| Crystal | Symmetry | Method | Result |
|---|---|---|---|
| Au₂Sb₃Xe₂F₁₉ | P1̄ | r2SCAN+rVV10 | principal EFG component V_zz at the Au site 19.8 ×10²¹ V/m²; asymmetry parameter of the electric field gradient at Au 0.92; magnitude of the Au quadrupole coupling constant 262 MHz; frequency of the uppermost Au NQR line 148 MHz |
| SnGaAu | P1̄ | r²SCAN | principal EFG component V_zz at the Au site -7.85 ×10²¹ V/m²; asymmetry parameter of the electric field gradient at Au 0.84; magnitude of the Au quadrupole coupling constant 104 MHz; frequency of the uppermost Au NQR line 57.6 MHz |
| WMnPt2 | P4/mmm | r²SCAN | principal EFG component V_zz at the W site 4.05 ×10²¹ V/m² |
| Au₂MnCl₈ | C2/c | r2SCAN+U+rVV10 | principal EFG component V_zz at the Au site -3.54 ×10²¹ V/m²; asymmetry parameter of the electric field gradient at Au 0.92 |